compound & symmetry & case & theory & remark & result \\
\hline
Ru2Al3 & I4/mmm & Sn migration by the vacancy mechanism, on Al's site, paired with a vacancy of Al & optB86b-vdW on r2SCAN geometries & not checked against measurements; an upper bound; activation energies built on it missed their lab check & activation energy for migration within the (001) plane 1.52 eV; upper limit on the migration energy for diffusion in all three dimensions 3.78 eV; highest saddle-point energy for solute jumps, relative to the most stable solute–vacancy pair 1.02 eV \\
rearranged form of bare C54-TiSi2(001), after adsorbing 5.1 O per nm² & - & reaction 1/2 O2(g) → O(surface), 1.57 nm² cell & RPBE//r2SCAN+rVV10 & not checked against measurements; a rebuilt layer, which a real surface needn't reach & average reaction energy from zero to this coverage -3.55 eV; ΔEr averaged over the coverage interval starting at 3.8 nm⁻² and ending at this coverage -3.59 eV \\
pristine (100) facet of MgO & - & one impact of a neutral 15 eV Ar atom, incident along the normal, aimed at a point 0.1 Å from the middle of the widest gap between the top atoms, on a line that passes 1.40 Å from O at the top and 1.45 Å from Mg at the top, slab at 0 K, depths below the host's highest atom, negative above it & r2SCAN molecular dynamics & the total energy wasn't well conserved; one trajectory, not a mean & projectile kinetic energy at 1.3 fs 15.05 eV; projectile kinetic energy at 8.9 fs 15.06 eV; projectile kinetic energy at 16.6 fs 14.82 eV; projectile kinetic energy at 24.4 fs 13.18 eV; projectile kinetic energy at 33.3 fs 6.75 eV; projectile kinetic energy at 35.6 fs 4.79 eV \\
4H-silicon carbide & - & substitutional Cl impurity at the C site complexed with a substitutional Al impurity at the Si site, 4H polytype, charge +1, spin 1/2, on the hexagonal site of C and the hexagonal site of Si, about Cs symmetry, nucleus: Si with 4 C at 1.88 to 1.90 Å and 1 Si at 2.62 Å, 2.62 Å from the atom with the most spin, mean of 2 alike & HSE06 & the isotropic part lacks core polarization & ²⁹Si principal hyperfine coupling constant (smallest in magnitude) -24.7 MHz; intermediate-magnitude principal value of the ²⁹Si hyperfine tensor -25.0 MHz; ²⁹Si A-tensor eigenvalue of greatest magnitude -28.1 MHz \\
zinc-blende SiGe & F4̄3m & substitutional Se impurity at the Si site, an ordered alloy, charge +1, spin 1/2, about Td symmetry, nucleus: Se with 4 Ge at 2.59 to 2.60 Å, part of the defect, 2.59 Å from the atom with the most spin & PBEsol on HSE06 geometries & - & integrated spin magnetization in the atom's Voronoi volume 0.051 electrons \\
the reaction PtF* → Pt* + F* on Pt(111) & - & - & r2SCAN+rVV10//rev-vdW-DF2 & this method puts whole depositions too far uphill & reaction energy E_rxn, non-interacting separate adsorbates 0.82 eV \\
MeOH adsorbed on bare anatase TiO2(001) & - & molecularly adsorbed at 0.78 per nm² & r2SCAN+rVV10 & the real surface's reconstruction is left out; the surface is metastable, as it has a lower form; at best metastable, as a reacted form is lower in r2SCAN+rVV10 & E_ads (negative for stable adsorption) -1.11 eV \\
rearranged form of hydroxylated hexagonal La2O3(0001), with OH, after adsorbing 5.0 HF per nm² & - & removal of one surface atom as H2O(g), 1.20 nm² cell & HSE06//r2SCAN+rVV10 & not checked against measurements; a rebuilt layer, which a real surface needn't reach; an upper bound & E_removal (easiest site found, any ligands from the surface) 1.39 eV \\
hydroxylated wurtzite ZnO(0001), with 5.6 bridging OH per nm² & - & surface Zn atom (bonded to 3 O, and to N of the adsorbate; 1.1 Å below the adsorbate-free surface's top heavy atom; one of 2 alike) beside the adsorbed product of the step O-H* + ZrCp(NMe2)3 → O-Zr(C5H5)(NMe2)2* + HNMe2, coverage 0.92 per nm² & r2SCAN+rVV10 & the slab has an unscreened polarization field; the product may have lower forms & length of the shortest zinc–oxygen bond 1.97 Å; length of the longest zinc–oxygen bond 2.02 Å; zinc–nitrogen bond distance to the adsorbate 2.06 Å \\
a single In adatom on β-Si3N4(10-10) with 4.5 NH2 and 4.5 NH per nm² & - & unreacted with the surface & PBEsol & the same calculation in r2SCAN+rVV10 missed its lab check & single-atom adsorption strength relative to the gas-phase atom (higher = more strongly bound) 0.76 eV \\
gaseous TiPhCl3 & - & name: trichloro(phenyl)titanium & G0W0@ωB97X-D3(BJ)//ωB97X-D3(BJ) & not checked against measurements & binding energy of occupied level 1, counted from the highest, with levels of like energy grouped 9.7 eV; binding energy of occupied level 2, counted from the highest, with levels of like energy grouped 10.6 eV; binding energy of occupied level 3, counted from the highest, with levels of like energy grouped 11.5 eV; binding energy of occupied level 4, counted from the highest, with levels of like energy grouped 12.0 eV; binding energy of occupied level 5, counted from the highest, with levels of like energy grouped 12.5 eV; binding energy of occupied level 6, counted from the highest, with levels of like energy grouped 12.6 eV \\
amorphous HfO2 with 6.7 OH per nm², then modified (OH replaced by Cl: 6.7 per nm²) & - & recoil ejection of HfCl from the surface, kick along the outward normal to the group HfCl as a whole with ligands that it shared with its neighbours, which has 3 Hf-O, 3 Hf-Cl and 1 Cl-Hf bonds to the surface and whose Hf lies 3.66 Å below the highest atom, 1.19 nm² cell at 0 K, one trajectory after a recoil of 15.38 eV & r2SCAN molecular dynamics & may be off, as the trajectory didn't conserve energy well; a learned potential made the glass & polar ejection angle θ of HfCl₄ at the moment of escape 15 degrees; tangential translational energy of the HfCl₄ fragment as it breaks free of the surface 0.07 eV; E_kin (rot. + vib.) of the outgoing HfCl₄ as it escapes the surface 2.00 eV; kinetic energy in the slab upon escape of the HfCl₄ species 3.77 eV; largest substrate-atom displacement u_max at the instant the emitted HfCl₄ gets clear 4.15 Å \\
F_O in a-In₂O₃ & - & O site originally coordinated by four In atoms at 2.12, 2.12, 2.18 and 2.25 Å & r²SCAN & a learned potential made the glass; not checked against measurements; one site in one model & ΔE_rxn of O vacancy filling (½F₂ reference, charge 0 → +1, EF = EC, negative when favored) -5.69 eV; ΔE_rxn of O vacancy filling (½F₂ reference, charge +2 → +1, EF = EC, negative when favored) -4.75 eV \\
Os₂Al₃ & I4/mmm & free-standing (110) nanofilm (thickness 1.76 nm), 8-layer slab at 300 K, current in the [11̄0] direction & r²SCAN & not checked against measurements & G_ball/W 12.2 G₀/nm; G_ballistic/A 0.536 ×10¹⁵ S/m²; ratio of ballistic conductance per cross-sectional area to that of the bulk 0.961; conductivity ratio σ/σ_bulk assuming equal, constant relaxation times 0.573 \\
Ir(C2H4)2Cp adsorbed on Ir(111) precovered with 1.9 (Cp) per nm² & - & 1.61 nm² cell & r2SCAN+rVV10//rev-vdW-DF2 & the same calculation in rev-vdW-DF2 missed its lab check on clean surfaces; the layer has a lower arrangement that the search missed; it binds differently on the clean surface & shift in adsorption energy vs. the clean surface (positive if weaker) 0.17 eV \\
amorphous mixed oxide of indium, gallium and zinc in the atomic proportions 1:3:6 & - & Zn atom (neighbours O at 1.95, 1.98 and 2.12 Å; H at 1.57 Å; nearest metal Zn at 2.58 Å; 1.57 Å from the defect) at interstitial H (charge -1; as H on metal; nearest metals Zn at 1.6 Å, Zn at 1.8 Å, Zn at 2.6 Å, Ga at 2.9 Å and Ga at 3.4 Å) & r²SCAN & not checked against measurements; a learned potential made the glass; usually not the lowest form at this charge; includes a lasting rearrangement of the glass; without the cell's charged background, about 0.2 eV higher per unit of positive charge; with the core hole its sign may differ & initial-state Zn 1s core-level binding energy shift relative to the Zn average in the defect-free film 0.70 eV; ΔEB(Zn 1s, initial state) with respect to the same site in the defect-free cell 0.00 eV \\
dehydrated a-SiO₂ (strained, exposed Si sites, 1.4 free OH nm⁻²) & - & C atom (bonded to H, 2 C and Mg; C-C 1.42 Å, C-Mg 2.33 Å; one of 5 alike) of intact adsorbed MgCp2, coverage 0.69 × 10¹⁴ cm⁻² & PBEsol ΔSCF on r2SCAN+rVV10 geometries & not checked against measurements; one small patch, and a learned potential made the glass; the surface is metastable, as it has a lower form; partly dissociated, with a bond stretched by over 18%; at best metastable, as a reacted form is lower & C 1s BE shift from Cp2Mg vapor (reference atom: C bonded to H, 2 C and Mg) 0.25 eV \\
Hf₀.₅Zr₀.₅O₂:Ba (Pca2₁, 6.25% cation-site substitution, 3.12% of O sites vacant for charge balance) & - & εxx = εyy = 0% referred to the polar phase's (111) plane, this phase's own lowest-energy orientation, one SQS realization, Hf₁₅Zr₁₅Ba₂O₆₂ & r2SCAN+rVV10 & not checked against measurements & shortest lattice parameter of the pseudocubic cell 5.034 Å; intermediate pseudocubic lattice parameter 5.118 Å; pseudocubic long-axis length 5.297 Å \\
amorphous In-Ga oxide (In:Ga = 1:2) & - & Ga atom (neighbours O at 1.90, 1.98, 2.04 and 2.04 Å; H at 1.57 Å; nearest metal Ga at 3.12 Å; 1.57 Å from the defect) at an O vacancy holding two H (charge 0; as two H on metals; the missing O was bonded to 1 In and 2 Ga; nearest metals Ga at 2.0 Å, Ga at 2.2 Å, In at 2.3 Å, Ga at 2.8 Å and Ga at 3.5 Å) & LAK on r2SCAN geometries & such values missed their lab check; a learned potential made the glass & C_Q(⁷¹Ga) -21.1 MHz; electric-field-gradient (EFG) asymmetry η 0.39 \\
amorphous Ta2O5 with 4.7 OH per nm² & - & O atom (in C6H17HfN2O; bonded to H and Hf; accepting 2 H bonds from O) of the adsorbed product of the step O-Hf(NEtMe)3* + H2O → O-Hf(NEtMe)2(OH)* + HNEtMe (earlier: Hf(NEtMe)4 binds at O-H and loses NEtMe as HNEtMe), coverage 0.79 per nm² & PBEsol ΔSCF on r2SCAN+rVV10 geometries & not checked against measurements; one small patch, and a learned potential made the glass; the surface is metastable, as it has a lower form; the product may have lower forms & O 1s binding energy shift relative to O bonded to 2 H in gas-phase H₂O -3.70 eV \\
cubic calcium fluoride & - & substitutional Er impurity at the Ca site & HSE06 & this method missed its lab check on levels & spectral width of the emission at room temperature (h⁺ capture, initial q = 0) 0.82 eV \\
initially bare tetragonal SrTiO3(001), TiO2-ended, after adsorbing 2.5 HBr per nm² & - & removal of one surface atom as H2O(g), 1.21 nm² cell & RPBE//r2SCAN+rVV10 & not checked against measurements; a rebuilt layer, which a real surface needn't reach; an upper bound & E_removal (easiest site found, any ligands from the surface) 0.97 eV \\
lone strontium atom on a free-standing one-layer 1T-ZrS₂ membrane with one missing S atom in the top face & - & landing site when arriving from above & r2SCAN+rVV10 & - & electrons lost by Sr according to Bader charge analysis 1.46 e; shortest Sr–S distance d_min 2.89 Å; shortest Sr–Zr distance d_min 3.63 Å \\
stibnite antimony trisulfide & Pnma & substitutional Ba impurity at the Sb site, Wyckoff 4c, CN = 6 (S), d_avg = 2.84 Å & HSE06 & not checked against measurements & maximum stable charge state, q_max 1 e; lowest stable charge state -1 e \\